Computed values

NbAu4 (I4/mmm), (101) surface, 8.6 Å film
functional: SOGGA
work function: 4.80 eV

Ag5Au (P4/mmm), (101) slab, 11.2 Å thick
functional: DFT (r2SCAN)
work function: 4.25 eV

CoSc2Si2 (P4/mbm), (100) slab, 6.1 Å thick
functional: DFT (PBEsol)
work function: 3.47 eV

Ni2Si2Y3 (Immm), (010) slab, 10.1 Å thick
functional: hybrid DFT (HSE06)
work function: 3.64 eV

K2PdTe2 (Immm), (100) slab, 8.0 Å thick
functional: hybrid DFT (HSE06)
work function: 3.21 eV

C4NbZr4 (I4/m), (001) slab, 9.3 Å thick
functional: MGGAC
work function: 3.38 eV

AgLaSb2 (P4/nmm), (100) slab, 8.8 Å thick
functional: DFT (PBEsol)
work function: 3.87 eV

michenerite (BiPdTe), (001) slab, 10.0 Å thick
functional: DFT (PBEsol)
work function: 4.34 eV

IrMo (P4/mmm), (101) slab, 8.9 Å thick
functional: hybrid DFT (HSE06)
work function: 5.06 eV

Fe2Co2Pd, (101) film, about 11 Å thick (on the ordered crystal's own axes), with Pt for the outermost Co
functional: DFT (r2SCAN)
remark: doubtful: the cells may differ in a second way, such as a distortion that only some of them made, so their differences needn't come from the stated change
work function: 4.74 eV

FeHfNiSi2 (I-4m2), (100) slab, 5.5 Å thick
functional: DFT (r2SCAN)
remark: doubtful
work function: 4.64 eV

FK2N2 (C2/m), (010) slab, 3.8 Å thick
functional: BLYP
work function: 0.81 eV

Ag3CuAl3 (I4mm), (110) surface, 8.4 Å film
functional: HISS
remark: doubtful: the k-mesh, or the interpolation on it, may be too coarse
work function: 4.47 eV

AsNi3S, thin (010)-oriented layer, roughly 13 angstroms thick, using the ordered phase's crystallographic axes, outermost sulfur atoms replaced by tellurium
functional: GAM
work function: 4.18 eV

Zr2InAl (Pmmm), (110) surface, 5.0 Å film
functional: SG4
work function: 4.13 eV

IrRh (Pmmn), (001) surface, 10.8 Å film
functional: DFT (LDA)
work function: 4.68 eV

Co2NiSi2Ti (P21/m), (010) slab, 3.6 Å thick
functional: DFT (PBEsol)
work function: 4.65 eV

Ir2NiO6 (P42/mnm), (100) slab, 8.9 Å thick
functional: DFT (PBEsol)
work function: 6.42 eV

LiP (P21/c), (010) surface, 7.4 Å film
functional: HLE17
work function: 5.10 eV

Al2GeLa8 (C2/m), (100) slab, 8.8 Å thick
functional: r2SCAN+SOC
work function: 2.69 eV

Hf2Se4Te2Ti, V_Se× (site 2 of 4) in a sheet, periodic cell with 27 atoms
functional: DFT (r2SCAN)
remark: doubtful
work function: 4.82 eV

Al4GaIr (I41/amd), (010) slab, 4.2 Å thick
functional: r2SCAN+rVV10+SOC
work function: 4.51 eV

NiSe (R-3m), two-dimensional (2D) nanosheet, 4 ML
functional: optB86b-vdW
work function: 4.84 eV

Au3InSc2 (P-3m1), (10-10) slab, 8.2 Å thick
functional: DFT (r2SCAN)
work function: 3.93 eV